Calculated properties

When an O atom (bonded to 3 Ga and 1 Zn; 3.90 Å from the defect) at interstitial H (charge +1; as a hydroxyl; nearest metals Ga at 2.4 Å, Ga at 2.5 Å, Ga at 2.7 Å, Ga at 3.1 Å and Ga at 3.4 Å) in gallium zinc oxide (amorphous, 5 Ga per 1 Zn) is calculated with DFT-r2SCAN (remark: not checked against measurements; a learned potential made the glass; includes a lasting rearrangement of the glass; without the cell's charged background, about 0.2 eV higher per unit of positive charge; with the core hole its sign may differ), the initial-state O 1s core-level shift (CLS) from the mean O binding energy in the defect-free film is 0.92 eV and the initial-state O 1s core-level shift (CLS) from the same atom's binding energy in the pristine structure is 0.06 eV.